aluminum antimonide, Mn_Al, -1 charge state with 5 unpaired e⁻
functional: GGA-PBEsol
remark: its small supercell probably lowers the symmetry
Mn-Sb bond length (4 nearest Sb atoms): 2.65 angstrom
longitudinal force constant ΦL(Mn–Sb) for the 4 Sb atoms nearest to Mn: 4.9 eV/Å²